DFT results

## PdAuAg (C2)
HSE06 results
remark: doubtful: it includes the strain energy of another functional's geometry
formation energy: -0.14 eV per atom

## SrHgO2, (11-20) film, thickness ≈ 12 Å, Cd substituted for the outermost Hg
PBEsol+D3(BJ) results
ionization potential: 4.50 eV

## SrRhCoSn2 (P4/nmm)
r2SCAN results
lattice constant a: 4.517 Å
lattice constant c: 10.34 Å
density: 7.664 g/cm³
mean distance to the nearest neighbour: 2.738 Å
mean distance from Sr to its 18 nearest neighbours: 3.487 Å

## ZrPd2Cu (100) (I4/mmm), 7.9 Å thin film
HSE06 results
work function: 4.02 eV

## YAuCuSi2 (I-4m2)
HSE06 results
theoretical band gap: 0.00 eV

## MgHfPtZn (110) (F-43m), 6.8 Å thin film
HSE06 results
work function: 4.05 eV

## Ti3NiS6 (R-3)
PBEsol results
formation energy: -1.32 eV per atom

## Cs2CaCd2Te4 (P-1), Rb(Cs), 1-in-8 replacement
r2SCAN results
substitution energy: 0.16 eV